1. Be6NiZn [R-3m, No. 166], Ga_Be (next to 10 Be, 1 Ni and 3 Zn), 1/24 substitution: PET-OMat-S (machine-learned potential) energy of substitution 0.88 eV
2. cubic indium nitride, W_In, 1/27 substitution: MACE-MPA-0 (machine-learned potential) energy of substitution 0.14 eV
3. Ba2MnO4 [I4/mmm, No. 139], Cs_Ba, 1/10 substitution: PBEsol (remark: not the ground state) energy of substitution 4.13 eV
4. Cd2SeTe [P3m1], Bi substituting for Cd (next to 1 Se and 3 Te), 1 in 16: r2SCAN+D3(BJ)-ATM (remark: doubtful: it includes the strain energy of another functional's geometry) energy of substitution 2.32 eV
5. LaY5N6 [C2/m, No. 12], Sr_Y (site 2 of 3), 1/20 substitution: r²SCAN energy of substitution 3.41 eV
6. sodium niobate [R3c, No. 161], Cd_Na, 1/8 substitution: SevenNet-0 (machine-learned potential) energy of substitution 2.06 eV
7. Ag3Cu2 [I4/mmm, No. 139], Au_Cu, 1/10 substitution: r²SCAN energy of substitution -0.32 eV
8. U2Ir2In [P4/mbm, No. 127], Cd_In, 1/6 substitution: PET-OMat-S (machine-learned potential) energy of substitution 0.50 eV
9. Hf4SbAs2P [P-6m2, No. 187], In_Sb, 1/4 substitution: PBEsol (remark: doubtful) energy of substitution 1.53 eV
10. FeAl3Si2 [Pbcn, No. 60], As_Si, 1/8 substitution: r²SCAN energy of substitution -0.01 eV
11. LaRhNiSnSb [Cmme, No. 67], Ge_Sb, 1/6 substitution: PBEsol energy of substitution 0.03 eV
12. La3InO [R-3m, No. 166], Tl_In, 1/7 substitution: PBEsol energy of substitution 0.17 eV
13. ZrVCu2Ge4 [P4mm, No. 99], In_Ge (next to 4 Cu and 4 V), 1/16 substitution: HSE06 energy of substitution 0.61 eV
14. Sr3BSbO3 [P63/mmc, No. 194], Bi_Sb, 1/6 substitution: MS-B86bl (remark: doubtful: it includes the strain energy of another functional's geometry) energy of substitution 0.40 eV
15. TiCr2 [Fd-3m, No. 227], Hf_Cr, 1/16 substitution: r2SCAN+rVV10 energy of substitution 1.50 eV
16. D022 vanadium trialuminide [I4/mmm, No. 139], Sn_Al (site 2 of 2), 1/27 substitution: PBEsol energy of substitution 0.98 eV
17. SrRh6Sb3As [P-6m2, No. 187], Ru_Rh (11-fold site), 1/18 substitution: LDA (remark: doubtful: it includes the strain energy of another functional's geometry) energy of substitution 0.59 eV
18. CsRb3Cu2P2 [Pm, No. 6], Ba_Cs, 1/4 substitution: r2SCAN+D3(BJ) (remark: doubtful: it includes the strain energy of another functional's geometry) energy of substitution 0.12 eV
19. Ba2MgAu [R3m], Pb substituting for Mg, 1 in 7: rev-vdW-DF2 (remark: doubtful: it includes the strain energy of another functional's geometry) energy of substitution -0.31 eV
20. ScV4Al8 [I4/mmm, No. 139], Zn_Al (10-fold site), 1/16 substitution: PBEsol (remark: doubtful: it relaxed to a cell whose proportions differ from the given one's by over 8%) energy of substitution 0.62 eV
21. GeS2 [I-42d], Pd substituting for Ge, 1 in 10: HSE06 (remark: doubtful: it includes the strain energy of another functional's geometry) energy of substitution 2.89 eV
22. Sc4InGaN2 [P-6m2, No. 187], S_N, 1/8 substitution: PBEsol energy of substitution 0.77 eV
23. cadmium pyroborate [P-1, No. 2], Hg_B (site 1 of 2), 1/8 substitution: r²SCAN energy of substitution 7.86 eV
24. MgTa2O6 [P42/mnm], Re substituting for Ta, 1 in 8: r2SCAN+rVV10 energy of substitution 5.80 eV
25. Ta5Cu4Ge4 [P-1], Zr substituting for Ta (11-fold site), 1 in 10: HSE06 (remark: doubtful: it includes the strain energy of another functional's geometry) energy of substitution -0.95 eV
26. TiSnS3Se [Imm2, No. 44], As_Se, 1/6 substitution: PBEsol energy of substitution 0.98 eV
27. M-type LuTaO4 [C2/c], Mn substituting for Lu, 1 in 4: HSE06 energy of substitution 6.24 eV
28. K2Pb2O3 [I213, No. 199], Bi_Pb, 1/8 substitution: MACE-MPA-0 (machine-learned potential) energy of substitution 0.09 eV
29. LaPbO2Cl [P21/m, No. 11], Zr_La, 1/6 substitution: vdW-DF2 (remark: doubtful: it includes the strain energy of another functional's geometry) energy of substitution 1.96 eV
30. NiAs-type aluminum phosphide, Ge_P, 1/24 substitution: r2SCAN+D3(BJ) energy of substitution 1.93 eV
31. TiRuSi [Pnma, No. 62], Hf_Ti, 1/8 substitution: PBEsol energy of substitution -0.18 eV
32. KBaTa2O6 [I4/mmm], C substituting for O, 1 in 18: MACE-MPA-0 (machine-learned potential) energy of substitution 5.91 eV